Computed values

- monoclinic Hf<sub>2</sub>NiGeSi (C2/m, monoclinic): DFT-PBEsol B<sub>0</sub> 169 GPa
- orthorhombic Mn<sub>6</sub>Fe<sub>2</sub>Co (Immm, orthorhombic): MEAM (force field) B<sub>0</sub> 151 GPa
- rhombohedral Mn<sub>5</sub>Te<sub>6</sub> (R-3, rhombohedral): DFT-PBEsol B<sub>0</sub> 40 GPa
- tetragonal MgCoB (P4/nmm, tetragonal): DFT-PBEsol B<sub>0</sub> 108 GPa